DFT results

According to r2SCAN+rVV10//rev-vdW-DF2, an adlayer of atomic C on Al-terminated Al3Ti(110) (1.4 nm² cell) (remark: not checked against measurements; the surface itself rearranges; at best metastable in rev-vdW-DF2; lies above a mixture of thinner and denser layers in rev-vdW-DF2) has a mean formation energy per adsorbate (6.4 per nm², against CH4(g) and H2(g)) of 2.13 eV.

According to DFT (LDA), wz-AlN:Mg,Zr with 16.7% Mg and 16.7% Zr as percentages of all cation sites ((0001)-oriented film at -2% biaxial strain, single Al<sub>32</sub>Mg<sub>8</sub>Zr<sub>8</sub>N<sub>48</sub> special quasirandom structure) (remark: the same calculation in r2SCAN+rVV10 missed its lab check) has an electromechanical coupling kt² of 11.6 %.